DFT results

At the DFT (PBEsol) level, half-Heusler LiInGe (space group F-43m) shows a DOS within ~0.2 eV of E$_{F}$ of 0.040 states/eV per atom, a G$_{Hill}$ of 36.73 GPa, an isotropic Young's modulus in the Voigt–Reuss–Hill (VRH) scheme of 87.96 GPa, a C$_{11}$ of 90.69 GPa, a C$_{12}$ of 27.37 GPa and a C$_{44}$ of 40.55 GPa.
According to r2SCAN meta-GGA, tetragonal strontium cobalt gold oxide Sr$_{2}$CoAuO (space group P4/mmm) has a magnetic moment per atom of 0.20 μB per atom.
At the DFT (PBEsol) level, fergusonite NbLaO$_{4}$ (space group C2/c) ((010)-plane biaxial strain: -1%) shows a lowest optical phonon frequency at Γ (imaginary shown as negative) of 111.8 cm⁻¹, an average high-frequency dielectric constant of 4.945 and a polarization-averaged long-wavelength refractive index of 2.224. Experiment gives unstrained NbLaO4 (fergusonite, C2/c) a refractive index of 2.094 (single crystal, middle principal value).
At the r2SCAN meta-GGA level, AgGaGeSeS3 (space group P1) shows a ρ$_{calc}$ of 4.282 g/cm³, a mean nearest-neighbour (NN) spacing of 2.303 angstrom, a lattice constant a of 5.745 angstrom, a unit-cell edge length b of 5.845 angstrom, a unit cell dimension c of 6.331 angstrom and an avg. NN distance at the Ag site (4 neighbors) of 2.574 angstrom.